DFT results

Compound & System & Theory & Remark & Shortest interfacial F-Ta bond, adsorbate F to substrate Ta [Å] \\
\hline
SiF4 adsorbed on bare Ta(110) & coverage 0.81 per nm², intact & rev-vdW-DF2 & at best metastable, as a reacted form is lower in r2SCAN+rVV10 & 2.18 \\